First-principles data

| Formula | Space group | System | Method | Remark | Result |
|---|---|---|---|---|---|
| YCd2SbO6 | R3 | neutral Sb vacancy, 40-atom cell | r2SCAN+D3(BJ)-ATM | - | net spin moment of the cell 5 μB; largest spin moment on one atom 0.770 μB |
| ordered In0.8Ga0.2N | I-4 | carbon substitutional on nitrogen (next to 4 In), 1-in-15 replacement | DFT (r2SCAN) | doubtful: the moment doesn't fit the electron count, so bands are partly filled on this k-mesh | net spin moment of the cell 0.789 μB; largest spin moment on one atom 0.269 μB |
| zinc-blende InN | - | nickel substitutional on indium, Ni doping level: 12.5% | BEEF-vdW | doubtful: the moment doesn't fit the electron count, so bands are partly filled on this k-mesh | net spin moment of the cell 2.749 μB; largest spin moment on one atom 1.564 μB |
| ordered Cd0.5Zn0.5O | Pna2_1 | silver substitutional on cadmium, 1-in-8 replacement | r2SCAN+D3(BJ)-ATM | - | net spin moment of the cell 1 μB; largest spin moment on one atom 0.310 μB |
| CrRh7 | Fm-3m | molybdenum substitutional on chromium, 1-in-4 replacement | hybrid DFT (HSE06) | doubtful | net spin moment of the cell 8.745 μB |
| cubic MgO2 | - | tantalum substitutional on magnesium, 1-in-8 replacement | DFT (PBEsol) | doubtful: the cell isn't fully relaxed | net spin moment of the cell 3 μB; largest spin moment on one atom 0.594 μB |
| Mg5CuNi2O8 | P4/mmm | neutral Mg-on-Ni antisite (site 2 of 2), 32-atom cell | hybrid DFT (HSE06) | doubtful | net spin moment of the cell 4 μB; largest spin moment on one atom 1.697 μB |
| CaIn2Te4 | Cccm | Bi substituting for Te (site 2 of 2), 1 in 16 | r2SCAN+D3(BJ)-ATM | - | net spin moment of the cell 1 μB; largest spin moment on one atom 0.353 μB |
| AsBiCa2O6 | Cmc2_1 | titanium substitutional on bismuth, 1-in-4 replacement | DFT (r2SCAN) | - | net spin moment of the cell 1 μB; largest spin moment on one atom 0.587 μB |
| Eu2Hf2O7 | Fd-3m | neutral O vacancy (next to 2 Hf), 44-atom cell | HSEsol | - | net spin moment of the cell 50 μB; largest spin moment on one atom 6.229 μB |
| Br6LaNaSr | P3 | neutral vacant bromine site (next to 8 Br, 1 La, 1 Na and 2 Sr), 27-atom host supercell | DFT (PBEsol) | - | net spin moment of the cell 1 μB; largest spin moment on one atom 0.250 μB |
| Cd2S3Se3Zn4 | P3m1 | neutral vacant zinc site (site 4 of 4), 48-atom host supercell | DFT (r2SCAN) | doubtful | net spin moment of the cell 0.216 μB; largest spin moment on one atom 0.028 μB |
| Al3Ga4P3Sb4 | R3m | silicon substitutional on phosphorus (site 3 of 3), Si doping level: 16.7% | optB88-vdW | doubtful | net spin moment of the cell 0.094 μB; largest spin moment on one atom 0.042 μB |
| PSYZn | - | neutral phosphorus-on-sulfur antisite defect in a sheet, 32-atom host supercell | DFT (r2SCAN) | - | net spin moment of the cell 1 μB |
| K2O3Pb2 | I2_13 | neutral vacant potassium site, 28-atom host supercell | B1WC | doubtful | net spin moment of the cell 0.000 μB; largest spin moment on one atom 0.000 μB |
| Cl2FFeK | P4/mmm | cesium substitutional on potassium, 1-in-6 replacement | DFT (PBEsol) | - | net spin moment of the cell 0.000 μB; largest spin moment on one atom 3.275 μB |